Simulation summary

In2O3 (Ia-3) with Re on 3.12% of the In sites (9.5×10²⁰ cm⁻³), periodic array of neutral dopants, site beside 6 O, at the undoped r2SCAN lattice, site symmetry -3, no spin-orbit coupling; DFT-r2SCAN (remark: not checked against measurements); calculated average energy of the spin-majority Re d gap state, referenced to the valence-band maximum: 1.41 eV; calculated lower band edge of the majority-channel Re d gap level with respect to the VBM: 1.25 eV; calculated upper edge of the majority-spin Re d in-gap level relative to the VBM: 1.48 eV; electron filling of the spin-majority Re d-derived gap level: 100 %; localisation on the Re atom of the majority-spin in-gap Re d band: 65 %